Computed values

Within transition-state theory on RPBE with r2SCAN+rVV10's prefactor, one adsorbed Ni atom on an Pt(100) substrate (remark: the same calculation in r2SCAN+rVV10 missed its lab check on barriers) is found to have a hopping rate per path in the easiest direction at 25 °C of 0.0023 s⁻¹, a hopping rate per path in the easiest direction at 100 °C of 2.6 s⁻¹, a hopping rate per path in the easiest direction at 250 °C of 8200 s⁻¹ and a hopping rate per path in the easiest direction at 400 °C of 700000 s⁻¹.

the gallium adatom on graphene was studied in transition-state theory on r2SCAN+rVV10 (remark: this method missed its lab check on barriers; only a scale, as the barrier is under 3 kT), where its hopping rate per path in the easiest direction at 250 °C equals 1.6e+11 s⁻¹ and its hopping rate per path in the easiest direction at 400 °C equals 2.7e+11 s⁻¹.

Within transition-state theory on PBEsol with r2SCAN+rVV10's prefactor, a single Co adatom on the Cu_0.75Pd_0.25 top layer of Cu(111) (remark: not checked against measurements; the added element's arrangement is assumed) is found to have a hopping rate per path in the easiest direction at 25 °C of 4.4e+09 s⁻¹, a hopping rate per path in the easiest direction at 100 °C of 1.4e+10 s⁻¹ and a hopping rate per path in the easiest direction at 250 °C of 5.5e+10 s⁻¹.

Within transition-state theory on r2SCAN+rVV10 with PBEsol's prefactor, a single N adatom on W(211) (remark: this method missed its lab check on barriers; the program warned about an electronic state; the slab's magnetism may be an artefact) is found to have a hopping rate per path in the easiest direction at 25 °C of 0.021 s⁻¹, a hopping rate per path in the easiest direction at 100 °C of 19 s⁻¹, a hopping rate per path in the easiest direction at 250 °C of 43000 s⁻¹ and a hopping rate per path in the easiest direction at 400 °C of 3.2e+06 s⁻¹.

a lone yttrium adatom on monolayer MoTe<sub>2</sub> was studied in transition-state theory on rev-vdW-DF2 with r2SCAN+rVV10's prefactor (remark: the same calculation in r2SCAN+rVV10 missed its lab check on barriers; a closer site of lower spin may have been missed), where its hopping rate per path in the easiest direction at 25 °C equals 100000 s⁻¹, its hopping rate per path in the easiest direction at 100 °C equals 3.1e+06 s⁻¹, its hopping rate per path in the easiest direction at 250 °C equals 1.5e+08 s⁻¹ and its hopping rate per path in the easiest direction at 400 °C equals 1.3e+09 s⁻¹.

a single F adatom on Pd(100) was studied in transition-state theory on PBEsol (remark: the same calculation in r2SCAN+rVV10 missed its lab check on barriers), where its hopping rate per path in the easiest direction at 25 °C equals 4.8e+10 s⁻¹ and its hopping rate per path in the easiest direction at 100 °C equals 1.2e+11 s⁻¹.

Within transition-state theory on rev-vdW-DF2 with r2SCAN+rVV10's prefactor, a single Pb adatom on Si(111), with one H on each top Si atom (remark: the same calculation in r2SCAN+rVV10 missed its lab check on barriers; it has partly or wholly broken a bond of the surface; assumes that the spin changes freely along the path) is found to have a hopping rate per path in the easiest direction at 25 °C of 7.7 s⁻¹, a hopping rate per path in the easiest direction at 100 °C of 1800 s⁻¹, a hopping rate per path in the easiest direction at 250 °C of 860000 s⁻¹ and a hopping rate per path in the easiest direction at 400 °C of 2.7e+07 s⁻¹.

one adsorbed H atom on an Ag(100) substrate was studied in transition-state theory on RPBE with r2SCAN+rVV10's prefactor (remark: the same calculation in r2SCAN+rVV10 missed its lab check on barriers; only a scale, as the barrier is under 3 kT), where its hopping rate per path in the easiest direction at 25 °C equals 2.6e+11 s⁻¹, its hopping rate per path in the easiest direction at 100 °C equals 4.3e+11 s⁻¹, its hopping rate per path in the easiest direction at 250 °C equals 7.3e+11 s⁻¹ and its hopping rate per path in the easiest direction at 400 °C equals 9.2e+11 s⁻¹.

Within transition-state theory on r2SCAN+rVV10, an adsorbed Co monomer on a pseudomorphic Pt double layer on Ir(111) (remark: not checked against measurements; the added element's arrangement is assumed) is found to have a hopping rate per path in the easiest direction at 25 °C of 4.7e+09 s⁻¹, a hopping rate per path in the easiest direction at 100 °C of 1.6e+10 s⁻¹ and a hopping rate per path in the easiest direction at 250 °C of 6.7e+10 s⁻¹.

isolated Pt(ads) on biaxially strained Ta(110) (ε = −1.5%, compressive) was studied in transition-state theory on PBEsol with r2SCAN+rVV10's prefactor (remark: not checked against measurements), where its hopping rate per path in the easiest direction at 25 °C equals 12 s⁻¹, its hopping rate per path in the easiest direction at 100 °C equals 1900 s⁻¹, its hopping rate per path in the easiest direction at 250 °C equals 630000 s⁻¹ and its hopping rate per path in the easiest direction at 400 °C equals 1.6e+07 s⁻¹.

a lone In adatom on W-terminated WC(0001) with nothing else adsorbed was studied in transition-state theory on r2SCAN+rVV10 (remark: this method missed its lab check on barriers; only a scale, as the barrier is under 3 kT), where its hopping rate per path in the easiest direction at 25 °C equals 1.1e+11 s⁻¹, its hopping rate per path in the easiest direction at 100 °C equals 2e+11 s⁻¹, its hopping rate per path in the easiest direction at 250 °C equals 3.9e+11 s⁻¹ and its hopping rate per path in the easiest direction at 400 °C equals 5.6e+11 s⁻¹.

a single Ge atom adsorbed on monolayer 1T-HfS<sub>2</sub> was studied in transition-state theory on PBEsol with r2SCAN+rVV10's prefactor (remark: the same calculation in r2SCAN+rVV10 missed its lab check on barriers), where its hopping rate per path in the easiest direction at 25 °C equals 2700 s⁻¹, its hopping rate per path in the easiest direction at 100 °C equals 190000 s⁻¹, its hopping rate per path in the easiest direction at 250 °C equals 2.4e+07 s⁻¹ and its hopping rate per path in the easiest direction at 400 °C equals 3.5e+08 s⁻¹.

Within transition-state theory on PBEsol with r2SCAN+rVV10's prefactor, a single Ta atom adsorbed on monolayer 1T-ZrS<sub>2</sub> (remark: the same calculation in r2SCAN+rVV10 missed its lab check on barriers) is found to have a hopping rate per path in the easiest direction at 25 °C of 2.3e-05 s⁻¹, a hopping rate per path in the easiest direction at 100 °C of 0.069 s⁻¹, a hopping rate per path in the easiest direction at 250 °C of 620 s⁻¹ and a hopping rate per path in the easiest direction at 400 °C of 96000 s⁻¹.

one adsorbed Mn atom on an Au(111) substrate was studied in transition-state theory on r2SCAN+rVV10 (remark: this method missed its lab check on barriers; only a scale, as the barrier is under 3 kT), where its hopping rate per path in the easiest direction at 25 °C equals 1.7e+11 s⁻¹, its hopping rate per path in the easiest direction at 100 °C equals 2.9e+11 s⁻¹, its hopping rate per path in the easiest direction at 250 °C equals 5.3e+11 s⁻¹ and its hopping rate per path in the easiest direction at 400 °C equals 7.4e+11 s⁻¹.

Within transition-state theory on HSE06//r2SCAN+rVV10 with r2SCAN+rVV10's prefactor, a single B adatom on monolayer h-BN (remark: the same calculation in r2SCAN+rVV10 missed its lab check on barriers) is found to have a hopping rate per path in the easiest direction at 25 °C of 8e+07 s⁻¹, a hopping rate per path in the easiest direction at 100 °C of 9e+08 s⁻¹, a hopping rate per path in the easiest direction at 250 °C of 1.5e+10 s⁻¹ and a hopping rate per path in the easiest direction at 400 °C of 7e+10 s⁻¹.

an isolated Zn adatom on the bare InP(110) surface was studied in transition-state theory on r2SCAN+rVV10 (remark: this method missed its lab check on barriers; the adatom is metastable, as it's lower once it enters or rearranges the surface), where its hopping rate per path in the easiest direction at 25 °C equals 4400 s⁻¹, its hopping rate per path in the easiest direction at 100 °C equals 260000 s⁻¹, its hopping rate per path in the easiest direction at 250 °C equals 2.8e+07 s⁻¹ and its hopping rate per path in the easiest direction at 400 °C equals 3.7e+08 s⁻¹.